Q: What does DD-PBE0 on HSE06 geometries give for Ni_Ga in wurtzite gallium(III) nitride (P6_3mc) (charge 0, spin 3/2, about C3v symmetry, nucleus: Ni with 4 N at 1.94 to 1.95 Å, part of the defect and with the most spin) (remark: not checked against measurements)?
A: The quadrupole coupling eQVzz/h of ⁶¹Ni is -0.43 MHz.

Task: estimate the r2SCAN meta-GGA result for Tc incorporated on the Ga sublattice in β-Ga2O3 (C2/m) (at the Ga site with 6 O neighbors (average distance 2.00 Å), spin moment 1 μB in the +3 charge state and 2 μB in the +2 charge state, with the +3 charge state in a metastable structure) (remark: one charge would lose its carrier to a band; this method missed its lab check).
Answer: transition level above valence band (+3/+2) -0.27 eV and transition level below conduction band (+3/+2) 3.29 eV

Task: estimate the a mean-field microkinetic model on r²SCAN+rVV10//rev-vdW-DF2 (worse than guessing on published processes) result for two-step (AB) thermal ALD of Rh on single-crystal Rh(111), A = RhH(PF3)4, B = N2H4 (doses: 10 Pa for 2 s then 100 Pa for 10 s, with 5 s purges) (remark: this model missed its lab check; the slab's lower magnetic state isn't used; unlimited, CVD-like growth from an endless supply of gas, with solid Rh2P favoured).
Answer: net Rh growth per cycle (100 °C) 5.5 atoms/nm²

Task: estimate the r²SCAN+rVV10 result for tetrakis(dimethylamido)hafnium adsorbed on a full inhibitor layer of methanesulfonic acid (bound by MeSO3H + OH* → CH3SO3* + H2O; 3.4 per nm²) on amorphous SiO2 surface bearing 4.1 OH groups per nm² (surface cell area 1.45 nm²) (remark: not checked against measurements; one patch of a glass that a learned potential made; the adsorbed precursor has a lower state, perhaps behind a barrier; the slab has a lower form).
Answer: molecular adsorption energy (negative if bound) -0.90 eV

Task: estimate the r²SCAN+rVV10 result for HCHO(ads) on surface-fluorinated α-phase Al2O3(0001) with 15.3 bridging F per 100 Å² (molecular adsorbate, areal density 0.73 nm⁻²).
Answer: deformation energy of the surface 0.02 eV, deformation energy of the adsorbate 0.00 eV, interaction energy of the deformed adsorbate and surface -0.22 eV, nonlocal dispersion term of the adsorption energy -0.11 eV, zero-point energy change on adsorption 0.03 eV and highest harmonic wavenumber of the adsorbate 2929 cm-1

Q: What does B2GP-PLYP-D3(BJ)//ωB97X-D3(BJ) give for the gas-phase dissociative electron attachment e⁻ + SnH2(OMe) → SnH2⁻ + OCH3 (remark: not checked against measurements)?
A: The thermochemical threshold energy at 0 K is 1.08 eV.

Task: estimate the r²SCAN+rVV10//rev-vdW-DF2 result for Al(C2H5)2I adsorbed on Al-terminated theta-CuAl2(001) (remark: the same calculation in rev-vdW-DF2 missed its lab check).
Answer: adsorption energy (negative if bound) -1.65 eV and formation energy (against Al(s), CH4(g), HI(g) and H2(g)) 0.45 eV

Task: estimate the RPBE result for a cluster of 4 Sb atoms on the clean (100) surface of distorted cubic TaN (adsorption only, no surface reaction) (remark: the same calculation in r2SCAN+rVV10 missed its lab check; a soft, vacancy-free slab, unlike the real crystal).
Answer: energy of the heaped or upright form less the flat-lying form 1.01 eV

Task: estimate the HSE06 hybrid DFT result for As_Ca in calcium fluoride (Fm-3m) (μ_i = μ_i(pure element) for every species) (remark: not checked against measurements).
Answer: formation energy with Fermi level in mid gap 8.09 eV, most stable charge with Fermi level in mid gap 1 e, formation energy with Fermi level at valence band top (charge +3) -1.61 eV, formation energy with Fermi level at valence band top (charge +1) 3.36 eV, formation energy with Fermi level at valence band top (charge 0) 9.29 eV and formation energy with Fermi level at valence band top (charge -1) 15.60 eV

Q: What does transition-state theory on r²SCAN+rVV10 with PBEsol's prefactor give for an isolated Pd adatom on Pd(100) (remark: this method missed its lab check on barriers; the slab's magnetism may be an artefact; the prefactor is assumed, and may be tenfold off)?
A: The rate per path of exchange with a surface atom (25 °C) is 3.4e-05 s⁻¹, the rate per path of exchange with a surface atom (100 °C) is 0.086 s⁻¹, the rate per path of exchange with a surface atom (250 °C) is 650 s⁻¹ and the rate per path of exchange with a surface atom (400 °C) is 91000 s⁻¹.

Task: estimate the LAK on r²SCAN geometries result for an O atom (bonded to 2 In and 2 Zn; 3.94 Å from the defect) at interstitial H (charge -1; as H on metal; nearest metals In at 1.8 Å, Zn at 1.9 Å, In at 2.3 Å, Ga at 2.5 Å and Zn at 3.4 Å) in non-crystalline In–Ga–Zn oxide with [In]:[Ga]:[Zn] = 5:1:3 (remark: such values missed their lab check; a learned potential made the glass; usually not the lowest form at this charge).
Answer: quadrupole coupling C_Q of ¹⁷O -1.87 MHz

Q: What does HSE06-D3(BJ)//r²SCAN+rVV10 give for the reaction Ru(C5H5)* + H2 → RuH(C5H5)* + H* (with that H on an atom that held the fragment) on amorphous Si3N4 with 4.3 NH2 and 4.3 NH per nm², carrying the product of N-H* + RuCp2 → N-Ru(C5H5)* + CpH (1.16 nm² cell) (remark: not checked against measurements; its edge-sharing tetrahedra may be unusually reactive; one patch of a glass that a learned potential made; the slab has a lower form)?
A: The transition-state energy (relative to the separated reactants) is 0.57 eV and the reaction energy (from the separated reactants to the adsorbed products) is -0.50 eV.

Q: What does a collision-limit estimate on ωB97M(2)//PBE0-D3(BJ) with Lindemann falloff give for the gas-phase reaction SiCl3OH → SiCl3O + H (remark: not checked against measurements)?
A: The log10 of an upper bound on the rate constant in s⁻¹ (300 °C, in 100 Pa of N2) is -30.3.

Q: What does ωB97M-V//r²SCAN+rVV10 with a CCSD(T) cluster correction give for the reaction Cl* + GeH4 → H* + GeH3Cl on Si(100)-(2×1) with Cl-Si-Si-Cl surface dimers (one Cl per dimer atom) (surface cell area 1.18 nm²) (remark: not checked against measurements)?
A: The reaction energy (from the separated reactants to the adsorbed products) is 0.12 eV and the reaction energy (from the separated reactants to the separated products) is 0.24 eV.

Q: What does ωB97M-V//ωB97X-D3(BJ) give for the gas-phase dissociative ionization e⁻ + TeHEt → TeEt + H⁺ + 2 e⁻ (remark: not checked against measurements)?
A: The thermochemical threshold energy at 0 K is 16.13 eV.

Q: What does r2SCAN meta-GGA give for C on Al's site in Al7BN8 (Cm) (an ordered alloy, on the 4b site with 4 N neighbours at a mean 1.90 Å)?
A: The Bader charge of the C atom (defect charge +1) is 1.28 e and the Bader charge of the C atom (defect charge -1) is 0.23 e.

Task: estimate the r²SCAN+rVV10 result for polar orthorhombic (Pca21) Hf0.5Zr0.5O2 ((001) layer biaxially strained by -1%, one Hf16Zr16O64 quasirandom cell, no configurational averaging) (remark: not checked against measurements).
Answer: lattice constant a 5.198 Å, lattice constant b 4.989 Å and lattice constant c 5.096 Å

Q: What does r2SCAN meta-GGA give for Mo_i in amorphous TiN (atom relaxed after insertion at the largest voids, unweighted mean over sites) (remark: a learned potential made the glass)?
A: The Bader charge of Mo (at the easiest hop's saddle) is 0.73 e, the Bader volume of Mo (at the easiest hop's saddle) is 15.9 Å³, the magnetic moment of Mo (at the easiest hop's saddle) is 0.0 μB and the distance from Mo to its nearest atom (at the easiest hop's saddle) is 2.04 Å.

Task: estimate the r²SCAN-D4//ωB97X-D3(BJ) result for the gas-phase ion-pair formation e⁻ + IrHF3 → IrF3⁺ + H⁻ + e⁻ (remark: not checked against measurements; includes a large, rough spin-orbit shift; a ground state's spin is unsure).
Answer: thermochemical threshold energy at 0 K 12.50 eV

Task: estimate the transition-state theory on optB88-vdW//r²SCAN+rVV10 result for (tert-butylimido)tris(dimethylamido)tantalum adsorbed on a full inhibitor layer of aniline (bound by aniline → C6H6N* + ½ H2; 1.9 per nm²), less one molecule per cell, on pristine Ru(0001) (surface cell area 1.57 nm²) (remark: not checked against measurements; with estimated vibrations).
Answer: Arrhenius activation energy of molecular desorption (250 °C) 2.37 eV, log10 of the rate constant of molecular desorption in s⁻¹ (150 °C) -4.6, log10 of the rate constant of molecular desorption in s⁻¹ (250 °C) 0.8 and log10 of the rate constant of molecular desorption in s⁻¹ (350 °C) 4.4

Q: What does transition-state theory on RPBE//r²SCAN+rVV10 give for the reaction O-ZrCl3* + H2O → O-ZrCl2(OH)* + HCl (co-reactant's ligand exchange; following O-H* + ZrCl4 → O-ZrCl3* + HCl; the grafted Zr is bonded to one O and one OH of the surface) on amorphous InGaZnO4 with 6.9 OH groups per square nanometer (1.16 nm² supercell) (remark: r2SCAN+rVV10 missed its lab check on barriers; a higher saddle may lie on the way; one patch of a glass that a learned potential made; other bonds change too; the products lie above the transition state; the reference surface relaxed to a lower form)?
A: The log10 of the rate constant of crossing the barrier in s⁻¹ (from the adsorbed state, 400 °C) is 7.2.

Q: What does one-shot HSE06 on r²SCAN+rVV10 orbitals and geometries give for an isolated slab with 8 metal-atom layers built from bulk P21/c HfO2 in the (110) orientation (O → 2 F substitution, 3 per 38 Å² on each side) (remark: not checked against measurements; the k-mesh can miss a band edge)?
A: The electron affinity (from the bulk band edge, mean of both faces) is 4.91 eV.

Task: estimate the DFT-LDA result for Y-alloyed layered hexagonal AlN (buckling fixed at zero) with an overall Y cation fraction of 8.33% and doped and undoped layers alternating along the c axis (Al44Y4N48 supercell, zero stress) (remark: the same calculation in HSE06 missed its lab check).
Answer: theoretical band gap (counting any defect levels) 2.66 eV

Q: What does PBE0-D3(BJ)//ωB97X-D3(BJ) give for the gas-phase dissociative electron attachment e⁻ + AlH3(NEtMe2) → AlH2(NEtMe2)⁻ + H (remark: not checked against measurements)?
A: The thermochemical threshold energy at 0 K is 3.32 eV.

Q: What does r²SCAN + T-matrix and Boltzmann transport give for Ca_C in beta-silicon carbide (1×10²⁰ defects per cm³ in the +3 charge state, 1 unpaired spin each, Ca displaced from the lattice site, without phonon-carrier scattering) (remark: this method missed its lab check on dopants that give free carriers; the defect's scattering is probably a little low; leaves out scattering by the defect's spin or reorientation; may not be converged in the phonon mesh)?
A: The reduction of the lattice thermal conductivity at 300 K is 64 % and the added thermal resistivity at 300 K is 3.5 m K/kW.

Q: What does r²SCAN ΔSCF on r²SCAN+rVV10 geometries give for a surface Si atom (bonded to 3 Si and 4 Ti, and to C of the adsorbate; 0.1 Å above the adsorbate-free surface's top heavy atom; one of 2 alike) beside intact adsorbed C2H4 on clean C54 TiSi2(001) surface (0.64 nm⁻² coverage) (remark: its lab check passed, but had no case like this; the thin slab distorts; the surface is metastable, as it has a lower form)?
A: The core-level Si 2p3/2 binding energy (from the Fermi level, calibrated to one measured line) is 99.30 eV, the core-level Si 2p3/2 binding-energy shift (relative to the substrate's own line) is 0.33 eV, the initial-state part of the Si 2p3/2 shift (relative to the substrate's own line) is 0.30 eV and the final-state (screening) part of the Si 2p3/2 shift (relative to the substrate's own line) is 0.03 eV.

Task: estimate the r²SCAN on r²SCAN+rVV10 geometries result for a surface N atom (bonded to 5 Ti, and to Si of the adsorbate; 0.3 Å above the adsorbate-free surface's top heavy atom) beside the adsorbed product of the step SiMe3Cl → SiMe3* + Cl* on bare, unpassivated (100) TiN (0.86 nm⁻² coverage) (remark: the product may have lower forms).
Answer: Bader charge of N (ground state) -2.09 e and Bader charge of N (with the core hole, counting its charge) -1.67 e

Q: What does RPBE give for B in an interstitial site at the coincidence boundary between WSi2(110) (tetragonal) and SiC(111) (3C polytype, Si-terminated) (one impurity atom per 0.71 nm², near-coincidence match of 4:9 surface cells, in-plane rotation 0.2°, misfit accommodated by straining SiC -1.7% and -2.5%) (remark: the same calculation in r2SCAN missed its lab check; an idealized interface, with no sites tried inside the SiC; includes a transfer of charge that parted faces wouldn't have)?
A: The Rice-Wang change in the work of separation per solute atom (negative if embrittling) (solute on the SiC fracture surface) is -1.40 eV.

Q: What does GGA-PBEsol give for antipolar orthorhombic (Pbca) ZrO2 with Gd on 6.25% of the cation sites, Si on 3.12% of the cation sites and compensating vacancies on 1.56% of the O sites (stress-free, one quasi-random Zr29Gd2SiO63 cell) (remark: not checked against measurements)?
A: The energy relative to the polar Pca21 phase is -1.9 meV per formula unit.

Q: What does RPBE on rescaled r²SCAN geometries give for a suspended (111)-oriented film, 1.86 nm in thickness, of nickel disilicide (Fm-3m) (slab of 18 atomic planes cleaved to leave Si 0.78 Å above the underlying Ni plane on each face, conduction along [10-1] at 300 K) (remark: not checked against measurements)?
A: The ballistic conductance per width is 13.1 G₀/nm, the ballistic conductance per cross-sectional area is 0.533 ×10¹⁵ S/m², the ratio to the bulk's ballistic conductance per area is 0.896 and the ratio to the bulk's conductivity (at the same constant relaxation time) is 0.649.

Task: estimate the rev-vdW-DF2 on r²SCAN+rVV10 geometries result for one N2 molecule in Si2N2O with an amorphous structure (most stable site in a single supercell, center 2.62 Å from the nearest unperturbed host atom, shortest guest–host distance d(N–N) = 2.71 Å) (remark: not checked against measurements; a learned potential made the glass; for the intact gas, which may also react with the glass).
Answer: solution energy (from the free gas, negative if bound) 0.34 eV

Task: estimate the PBEsol ΔSCF on r²SCAN+rVV10 geometries result for a surface Zr atom (bonded to 6 O, and to O of the adsorbate; 0.8 Å below the adsorbate-free surface's top heavy atom; one of 2 alike) beside intact adsorbed acetic acid on bare monoclinic ZrO2(-111) (coverage 0.75 per nm²) (remark: its lab check passed, but had no case like this; at best metastable, as a reacted form is lower; less sure for a transition metal in a compound).
Answer: core-level Zr 3d5/2 binding-energy shift (relative to the substrate's own line) -0.09 eV